Computed values

At the GLLB-SC level, rock-salt NaCl (Fm-3m) shows an electron effective mass of 0.46 mₑ. At the DFT-r2SCAN level, YGaN2 (R-3m) shows an electron effective mass of 0.43 mₑ. According to DFT-PBEsol, Cu2GeO2 (C2/c) has an electron effective mass of 0.47 mₑ. At the DFT-r2SCAN level, La2ScAlO6 (P4/mmm) (at 8 GPa) shows an electron effective mass of 0.57 mₑ.